r²SCAN gives Si substituting for Al at the coincidence interface of Al3Sc(111) with Ta-terminated WC-type TaN(0001) (most stable site, one solute atom per 0.87 nm², matched at 1:4 surface cells, rotated by 0°, TaN strained by -1.6% and -1.6%) (remark: an idealized interface, with no sites tried inside the TaN) a distance from the Si solute to the nearest Ta atom of 2.74 Å, a distance from the Si solute to the nearest Al atom of 2.80 Å, a distance from the Si solute to the nearest Sc atom of 2.86 Å, a distance from the Si solute to the nearest N atom of 3.66 Å and an atomic volume of the Si solute (Voronoi) of 17.2 Å3.